Computed values

Calculations on an As dangling bond (backed by one Al, one Ga and one In) with added SH near the interface of Al2O3 on As-terminated In0.5Ga0.5As(001) (0.8 Å into the In0.5Ga0.5As from interface 2, the lower As-terminated (001) face of In0.5Ga0.5As against Al2O3) with HISS (remark: one site in one model; the carrier is trapped on other atoms nearby; the site was built around H, so may be tight; a lower structure may be missing; the passivant also bonds to other atoms; includes a wider rearrangement of the stack; a nearby site is lower; a lower state of another sort isn't counted; not checked against measurements) yield a binding energy (positive if bound) relative to a free SH radical (charge 0 before and after) of 2.07 eV.